DFT results

Formula	Symmetry	Functional	Remark	Electron band mass [m0]
K2MgSnTe4	I-42m	WC	-	0.38
CsN<sub>3</sub> (cesium azide)	R-3m	SG4	-	0.86
YLuGa2Te6	Cm	r²SCAN+D3(BJ)	-	0.27
SnSiS<sub>4</sub>	I-4	AM05	doubtful	0.48
GeC<sub>2</sub>O<sub>4</sub>	C2/c	rVV10	doubtful	3.74
MgCd<sub>2</sub>HgTe<sub>4</sub>	Amm2	DFT-LDA	-	0.04
ZrW<sub>2</sub>O<sub>8</sub> (zirconium tungstate)	C2/m	DFT-LDA	-	0.79
RbLiCl<sub>2</sub>	P4/nmm	GGA-PBEsol	-	0.42
BaCaAg<sub>4</sub>S<sub>4</sub>	C2/m	LDA (VWN)	-	0.13
BaZnPH	P3m1	TASK	-	0.22
Ca<sub>3</sub>ZnO<sub>4</sub>	Pm	BLYP	-	0.38
RuBiSe	P2<sub>1</sub>/c	GGA-PBEsol	-	0.40